Calculated properties

interstitial F beneath the N-terminated (10-11) surface of ε-TaN, F coverage 9.5 atoms/nm² (8 per cell), most weakly bound atom at its most stable subsurface site within 2.15 Å of the surface, the rest staying adsorbed | r²SCAN+rVV10 on rescaled rev-vdW-DF2 geometries (remark: the same calculation in rev-vdW-DF2 missed its lab check on pure metals; metastable, as a structure with another adatom moved lies lower) | energy relative to the F adatom: 3.00 eV
subsurface F interstitial at the Si-terminated NiSi2(111) surface, F coverage 5.9 atoms/nm² (3 per cell), most weakly bound atom at its most stable subsurface site within 2.58 Å of the surface, the rest staying adsorbed | r²SCAN+rVV10 on rescaled rev-vdW-DF2 geometries (remark: the same calculation in rev-vdW-DF2 missed its lab check on pure metals) | energy relative to the F adatom: 3.42 eV
subsurface F interstitial at the Sc-terminated ScSi(010) surface, axes c < a < b, the most weakly bound atom of an adsorbed layer of 5.2 F atoms/nm² (3 per cell), with the others left on the surface, most stable site up to 2.15 Å deep | BEEF-vdW on rescaled rev-vdW-DF2 geometries (remark: the same calculation in rev-vdW-DF2 missed its lab check on pure metals) | energy relative to the F adatom: 2.97 eV
subsurface interstitial F under the Si/Ti-terminated TiSi(210) surface, axes b < c < a, the most weakly bound atom of an adsorbed layer of 5.1 F atoms/nm² (5 per cell), with the others left on the surface, most stable site up to 2.15 Å deep | r²SCAN+rVV10 on rescaled rev-vdW-DF2 geometries (remark: the same calculation in rev-vdW-DF2 missed its lab check on pure metals) | energy relative to the F adatom: 1.75 eV